Simulation summary

formula  space group  case  functional  remark  result
Sn at the (20-21)[1-210] symmetric tilt grain boundary in hcp Ru  -  one solute atom per 0.72 nm²  DFT-r2SCAN  not checked against measurements; the host has moments that may be an artifact  free-surface segregation energy from a substitutional site in bulk Ru (negative if bound) (solute at its most stable site on either fracture surface) -2.74 eV
gaseous TePhCl  -  name: chloro(phenyl)tellurium  ωB97M-V//ωB97X-D3(BJ)  -  Te 5p share of the orbital emptied by vertical ionization 85 %; Cl 3p share of the orbital emptied by vertical ionization 12 %; root-mean-square radius of the orbital emptied by vertical ionization 1.7 Å
BN  F-43m  Mg on B's site, in its lowest form at each charge  DFT-HSE06  not checked against measurements  change in formation energy at a hydrostatic volume change of -1.5% (charge -1, Fermi level at the valence band top) 388 meV; change in formation energy at a hydrostatic volume change of +1.5% (charge -1, Fermi level at the valence band top) -381 meV; change in formation energy at -2% biaxial strain in the (001) plane in the most favourable orientation (charge -1, Fermi level at the valence band top) 683 meV; change in formation energy at +2% biaxial strain in the (001) plane in the most favourable orientation (charge -1, Fermi level at the valence band top) -991 meV; change in formation energy at -1% strain under uniaxial stress along [110] in the most favourable orientation (charge -1, Fermi level at the valence band top) 145 meV; change in formation energy at +1% strain under uniaxial stress along [110] in the most favourable orientation (charge -1, Fermi level at the valence band top) -252 meV
Ni3Si (trinickel silicide)  Pm-3m, #221  Si lattice sites left vacant at random, 5.8 per 100 lattice sites, or 23% of the Si sites, begun with parallel moments  DFT-PBEsol  -  shortest distance from Si to the nearest Si 3.38 Å; shortest distance from Si to the nearest Ni 2.36 Å; shortest distance from Ni to the nearest Ni 2.33 Å
Cu (copper)  Fm-3m, #225  magnesium impurity atom on the (111) facet, unreconstructed, with the A step (close-packed, with a square microfacet), on the vicinal (557) surface with terraces 12.4 Å wide, one Mg per 7.6 Å of step, with Mg in place of a top-layer Cu atom in the terrace's middle  DFT-PBEsol  -  height above the unrelaxed terrace 0.50 Å; shortest Mg-Cu distance 2.61 Å
gas-phase dissociative ionization e⁻ + WCp2H2 → WCpH2⁺ + Cp + 2 e⁻  -  -  CCSD(T)//ωB97X-D3(BJ)  not checked against measurements; some of this molecule's thresholds have a large triples correction  thermochemical threshold energy at 0 K 12.48 eV
gaseous RhHF2  -  name: difluorohydridorhodium  binary-encounter-Bethe (BEB) theory on G0W0 levels//ωB97X-D3(BJ)  not checked against measurements  electron-impact ionization rate coefficient (Maxwellian electrons, kT = 2 eV) 8.4e-17 m³/s; electron-impact ionization rate coefficient (Maxwellian electrons, kT = 3 eV) 9.1e-16 m³/s; electron-impact ionization rate coefficient (Maxwellian electrons, kT = 5 eV) 7.4e-15 m³/s; electron-impact ionization rate coefficient (Maxwellian electrons, kT = 10 eV) 4.5e-14 m³/s
OH⁻-mediated Si–Ge bond scission in the SiGe model cluster SiH(GeH3)(SiH3)-GeH3 in water  -  3 further explicit waters, etchant at 1 mol/L, associative path  ωB97M-V/SMD//B3LYP-D4  this method missed its lab check; ωB97M-V's barriers for Ge and SiGe are far above those from measured etch rates  Gibbs energy barrier at 25 °C (largest rise from the reactants or any minimum reached first) 51.9 kJ/mol; log10 of the Eyring rate per bond in s⁻¹ (25 °C, 1 mol/L of etchant) 3.7; log10 of the second-order Eyring rate constant per bond in L mol⁻¹ s⁻¹ (25 °C, dilute limit) 3.7